First-principles data

tetragonal SrIn2Sn2 [I4/mmm, no. 139]
functional: r2SCAN meta-GGA
volume: 30.6 Å³ per atom

tetragonal Ca2RhIr3P4 [P-4m2, no. 115]
functional: r2SCAN meta-GGA
field gradient Vzz (Ca): 0.56 ×10²¹ V/m²
field gradient's asymmetry (Ca): 0.47
quadrupole coupling size (Ca): 0.552 MHz
highest NQR line (Ca): 0.116 MHz
field gradient Vzz (Rh): -3.79 ×10²¹ V/m²
field gradient's asymmetry (Rh): 0.00

triclinic C14H14CdO8 [P-1, no. 2]
functional: r²SCAN+rVV10
electrons per atom (filled shells, O 2p): 4.7
band centre from the valence band top (filled shells, O 2p): -4.58 eV

orthorhombic KPrF4 [Pnma, no. 62]
functional: r2SCAN meta-GGA
electron density of states mass: 1.5 m_e
effective density of conduction states at 300 K: 4.6e+19 per cm³
distance to the next conduction band: 0.00 eV
hole mass: 21 m_e
hole density of states mass: 23 m_e
effective density of valence states at 300 K: 2.7e+21 per cm³

orthorhombic Nb2Ru2Zn [Cmcm, no. 63]
functional: r2SCAN meta-GGA
interband ε2 (0.5 eV): 53
interband ε2 (0.75 eV): 49
interband ε2 (1 eV): 35
interband ε2 (1.25 eV): 33
interband ε2 (1.5 eV): 31
interband ε2 (2 eV): 33

TlInPaCl6 [P-31c]
functional: r²SCAN+rVV10
electrons per atom (filled shells, Pa 6d): 2.1
electrons per atom (filled shells, Pa 5f): 1.8
band centre from the valence band top (filled shells, Pa 5f): -1.55 eV
electrons per atom (filled shells, Cl 3p): 5.3
band centre from the valence band top (filled shells, Cl 3p): -4.15 eV

monoclinic YMnF7 [P21/c, no. 14]
functional: r²SCAN+U
elastic constant (C44): 60.3 GPa
elastic constant (C55): 51.4 GPa
elastic constant (C66): 45.8 GPa
elastic constant (C15): 19.7 GPa
elastic constant (C25): -18.2 GPa
elastic constant (C35): 1.6 GPa

monoclinic TlCe(CO3)2 [C2/c, no. 15]
functional: r²SCAN+U
magnetisation: 0.079 T